First-principles data

Within DD-r2SCAN, Be on Hf's site in monoclinic HfO2 (space group P21/c) (net spin 0 μB at charge 0 and 1 μB at charge -1, in a metastable form at charge 0) (remark: it has rearranged away from the named sites; the same atoms are lower as another defect; a lower electronic state was found; one charge is never the lowest (negative U); such values missed their lab check) is found to have a lattice relaxation energy in charge state 0, starting from the relaxed structure of charge state -1 of 2.30 eV, a Huang–Rhys factor for lattice relaxation after the charge-state change -1 → 0, evaluated in charge state 0 of 44, an effective phonon energy ħΩ in charge state 0, along the 0/-1 configuration coordinate of 49 meV and an effective phonon energy ħΩ in charge state -1, along the 0/-1 configuration coordinate of 30 meV.